First-principles data

HSE06 ΔSCF on r²SCAN geometries run on alpha-quartz silica [P3₂21], complex of substitutional carbon on the silicon site and substitutional zirconium on the silicon site (C_Si–Zr_Si), charge 0, atom: C with 4 O at 1.36 to 1.41 Å, part of the defect (remark: such values missed their lab check) finished: C 1s core-level shift with respect to C_Si in the 0 charge state = -0.58 eV
r²SCAN-D4//ωB97X-D3(BJ) run on gas-phase dissociation GeMe3(OH) → GeMe3 + OH (remark: not checked against measurements) finished: bond dissociation energy at 0 K = 4.39 eV